First-principles data

methylated a-SiO<sub>2</sub> slab modeling SiOCH, bearing 2.8 Si-CH<sub>3</sub> groups and 1.4 OH groups per nm², reaction HexSH → C6H13S* + H* (by S-H scission, opening one of the surface's Si-O bonds; HexSH = hexanethiol), A = 1.45 nm², P = 10 Pa
functional: transition-state theory on optB88-vdW//r²SCAN+rVV10
remark: r2SCAN+rVV10 missed its lab check on sticking probabilities; one patch of a glass that a learned potential made; the product can fall back, so it assumes a further step that takes 1 s; the slab may have a lower form; with estimated vibrations
log10 of the net rate per site in s⁻¹ at 150 °C, ignoring competing reactions: -23.2
log10 of the net rate per site in s⁻¹ at 250 °C, ignoring competing reactions: -21.6
log10 of the net rate per site in s⁻¹ at 350 °C, ignoring competing reactions: -20.5
log10 of the net rate per site in s⁻¹ at 450 °C, ignoring competing reactions: -19.7

amorphous HfO2 with 6.7 OH per nm², reaction O-H* + MoOF4 → O-MoF4(OH)*, 1.19 nm² cell, gas at 10 Pa
functional: transition-state theory on optB88-vdW//r²SCAN+rVV10
remark: r2SCAN+rVV10 missed its lab check on sticking probabilities; a higher saddle may lie on the way; includes a rearrangement of the surface; one patch of a glass that a learned potential made; other bonds change too; the adsorbed molecule has a nearly broken bond; the product can fall back, so it assumes a further step that takes 1 s; the saddle may be that of another motion; with estimated vibrations
log10 of the net rate per site in s⁻¹ at 150 °C, ignoring competing reactions: -14.7
log10 of the net rate per site in s⁻¹ at 250 °C, ignoring competing reactions: -12.0
log10 of the net rate per site in s⁻¹ at 350 °C, ignoring competing reactions: -10.2
log10 of the net rate per site in s⁻¹ at 450 °C, ignoring competing reactions: -8.9

clean Cu(111), reaction PhCOOH → C7H5O2* + H* (by C-H scission; PhCOOH = benzoic acid), A = 0.88 nm², P = 10 Pa
functional: transition-state theory on r²SCAN+rVV10
remark: this method missed its lab check on sticking probabilities; assumes that the H is carried off; with estimated vibrations
log10 of the net rate per site in s⁻¹ at 150 °C, ignoring competing reactions: -6.0
log10 of the net rate per site in s⁻¹ at 250 °C, ignoring competing reactions: -4.9
log10 of the net rate per site in s⁻¹ at 350 °C, ignoring competing reactions: -4.2
log10 of the net rate per site in s⁻¹ at 450 °C, ignoring competing reactions: -3.6

AlN(0001), with NH2 on three in four of the top Al atoms and NH3 on the rest, carrying the product of N-H* + RuO4 → N-RuO3(OH)*, reaction RuO3(OH)* + H2 → (RuO3(OH)·H2)* (with its H-H bond parted), 1.00 nm² cell, gas at 10 Pa
functional: transition-state theory on HSE06-D3(BJ)//r²SCAN+rVV10
remark: not checked against measurements; a higher saddle may lie on the way; a structure isn't fully relaxed; the polar slab has an unscreened field; the reference surface relaxed to a lower form; the surface rearranged as it relaxed
log10 of the net rate per site in s⁻¹ at 150 °C, ignoring competing reactions: -1.9
log10 of the net rate per site in s⁻¹ at 250 °C, ignoring competing reactions: -1.1
log10 of the net rate per site in s⁻¹ at 350 °C, ignoring competing reactions: -0.5
log10 of the net rate per site in s⁻¹ at 450 °C, ignoring competing reactions: -0.1